Task: estimate the M11 result for SnSi<sub>7</sub> in Pmm2 (on the lattice of GeSi7).
Answer: theoretical minimum direct band gap 4.994 eV

Q: What does PBEsol give for Rb<sub>2</sub>KAu<sub>3</sub>Bi<sub>2</sub> in R-3m (at 3 GPa) (remark: without LO-TO splitting)?
A: The highest phonon wavenumber at q = 0 (without LO–TO splitting) is 170 cm^-1.